{"compound": "La2YTl3S3TeSe2", "space_group": "P1", "method": "hybrid DFT (HSE06)", "formation energy [eV/atom]": -1.58}
{"compound": "intermetallic TaW4", "space_group": "R-3m", "system": "+2% isotropic strain within the (11-20) plane", "method": "DFT-PBEsol", "lowest optical phonon at the zone centre (negative if imaginary) [cm⁻¹]": 155.0}
{"compound": "intermetallic Mo2IrRh", "space_group": "P4/mmm", "method": "PET-OMAD-S (machine-learned potential)", "volume [Å³/atom]": 14.4}
{"compound": "intermetallic TaNi", "space_group": "P4/mmm", "method": "DFT (r2SCAN)", "lowest optical phonon at the zone centre (negative if imaginary) [cm⁻¹]": 173.8}
{"compound": "Sr2IrRuFe2Ge4", "space_group": "C222", "method": "hybrid DFT (HSE06)", "remark": "doubtful: the cells may be in different spin or electronic states, so their differences needn't come from the stated change", "net magnetic moment [μB/atom]": 0.61}
{"compound": "TiNb2TaC3 (titanium niobium tantalum carbide)", "space_group": "R3m", "method": "DFT (r2SCAN)", "volume [Å³/atom]": 12.2}
{"compound": "Zn7P (zinc phosphide)", "space_group": "Fm-3m", "system": "fixed Cu7P cell", "method": "DFT-PBEsol", "density of states within about 0.2 eV of the Fermi level [states/eV per atom]": 0.260}
{"compound": "In4AlAsBi4", "space_group": "R3m", "method": "DFT-PBEsol", "formation energy [eV/atom]": 0.05}
{"compound": "intermetallic NbV2Al3", "space_group": "C2/m", "method": "DFT (LDA)", "density of states within about 0.4 eV of the Fermi level [states/eV per atom]": 0.709}
{"compound": "Ba2ZrTiO6 (barium zirconium titanium oxide)", "space_group": "Fm-3m", "system": "+1.5% strain applied along the [111] axis", "method": "DFT-PBEsol", "remark": "without LO-TO splitting", "highest zone-center phonon frequency [cm-1]": 769}
{"compound": "Pt3Au2", "space_group": "P-3m1", "system": "+2% biaxial strain in the (11-20) plane", "method": "DFT-PBEsol", "density of states within about 0.2 eV of the Fermi level [states/eV per atom]": 0.952, "energy relative to the unstrained cell [meV/atom]": 12.49, "mean in-plane stress, positive in tension [GPa]": 6.394}
{"compound": "Ga3AlPAs3", "space_group": "Pmm2", "system": "+3% isotropic strain within the (001) plane", "method": "GFN1-xTB (tight binding)", "volume [Å³/atom]": 23.7}